Simulation summary

formula; symmetry; case; method; remark; equilibrium activation energy of diffusion by Rh vacancies, from its most stable site (Rh-rich) [eV]; equilibrium activation energy of diffusion by Rh vacancies, from its most stable site (Al-rich) [eV]
AlRh; Pm-3m, No. 221; dissolved V, rich limits set by the pure elements or spontaneous vacancies, ignoring other compounds; PBEsol on r2SCAN geometries; "the same calculation in r2SCAN missed its lab check; this route is in doubt"; 7.82; 3.49